First-principles data

* C-type Y2O3, Hf dopant on an Y site next to a F dopant on an O site, charge -1, spin 1/2, on the Y site with 6 O at a mean 2.28 Å, about C1 symmetry, nucleus: Y with 5 O at 2.22 to 2.36 Å and 1 F at 2.32 Å, with the most spin: HSE06 (remark: hardly checked against measurements for such a metal; the orbital term is left out, and may be large; the isotropic part lacks core polarization) isotropic HFCC of ⁸⁹Y -53.5 MHz, anisotropic ⁸⁹Y hyperfine parameter b (A∥ = a + 2b) -2.97 MHz